HSE06@PBE gives an isolated sheet of monoclinic WMoSe2Te2 (Cm, no. 8) (2 layers) an E_vac − E_CBM of 3.45 eV.
GGA-PBEsol predicts that monoclinic HfO2 (001) (P2_1/c, no. 14) (10.3 Å film) has an E_vac − E_CBM of 3.37 eV. Experiment gives HfO2 (phase not stated) an electron affinity of 2.5 eV.
GGA-PBEsol predicts that the (010) surface of TiO2-II (Pbcn) (5.5 Å film) has an E_vac − E_CBM of 4.65 eV. Experiment gives TiO2 (phase not stated) an electron affinity of 3.9 eV.
GGA-PBEsol predicts that the (11-20) surface of Ge5Sn (P3m1) (8.2 Å film, hydrogen-capped) has an E_vac − E_CBM of 3.67 eV.